TaIr (Pmma, #51), Mg_Ir center (site 1 of 2), sublattice concentration 1/12 by OFR2 -> energy of substitution 2.2 eV
SrAgIn₂Sn (I4mm, #107), (100)-oriented surface, slab thickness = 4.6 Å by DFT (PBEsol) -> surface energy 0.7 J m-2
Ni₄CuAl₅ (P4/mmm, #123), (101)-oriented surface, slab thickness = 8.5 Å by r2SCAN meta-GGA -> density of states within about 0.2 eV of the Fermi energy 0.462 states/eV per atom
Ni₆In₂N (P4/mmm, #123), neutral V_In center, pure-element reservoirs, 36-atom supercell by DFT (PBEsol) -> formation enthalpy 2.2 eV
SrSiO3 (Pm-3m), Pt substituting for Si, 1 in 8 by r2SCAN meta-GGA -> a 3.699 Å, average of the 6 shortest interatomic distances from the doping site 1.977 Å, relative change in volume per atom 3.449 %
Mg2GeSe4 (I-42m) by evGW0@r2SCAN -> calculated widest band gap in the vicinity of the Fermi level 3.661 eV, calculated ε(lowest unoccupied) − ε(highest occupied) 3.661 eV; vs experiment: Mg2GeSe4 (orthorhombic, Pnma): band gap 2.02 eV (single crystal)
KH₃Cu₂S₂O₁₀ (C2/m, #12), Au_Cu center, sublattice concentration 1/4 by r2SCAN meta-GGA (remark: doubtful) -> energy of substitution 2.5 eV
CoPt (I4₁/amd, #141), (001)-oriented surface, slab thickness = 9.4 Å by DFT (PBEsol) -> surface energy 2.5 J m-2
Ir₄Rh₄Ni (I4/mmm, #139), (100)-oriented surface, slab thickness = 8.0 Å by r2SCAN meta-GGA -> average nearest-neighbor distance 2.557 Å, slab thickness between the outermost nuclei 6.585 Å, shortest interatomic distance 2.508 Å
In₆AlAs₅Sb₂ (P1, #1), neutral Cuᵢ center, pure-element reservoirs, 28-atom supercell by r2SCAN+D3(BJ) (remark: doubtful) -> formation enthalpy 1.8 eV
RuIr3O8 (R-3), neutral Ir vacancy, 24-atom cell, from the pure elements by DFT (PBEsol) -> formation enthalpy 2.9 eV
Y₄Co₃Ga (Pmm2, #25) by PET-OMat-S (machine-learned potential) -> volume per atom 21 Å³/atom
La₂ScPt₂ (P4/mbm, #127) by DFT-LDA -> density of states within about 0.4 eV of the Fermi energy 1.071 states/eV per atom
MnPd₃ (P6₃/mmc, #194), neutral V_Mn center, manganese-rich, 24 atoms/cell by r2SCAN meta-GGA -> formation enthalpy 2.7 eV
In5AlAs2Sb4 (Pm), Pb substituting for In (site 1 of 5), 1 in 10 by r2SCAN meta-GGA -> calculated ε(lowest unoccupied) − ε(highest occupied) 0.000 eV
AuAg₄ (I4/mmm, #139) by HSE06 hybrid DFT (remark: doubtful: it includes the strain energy of another functional's geometry) -> formation enthalpy 0.0 eV/atom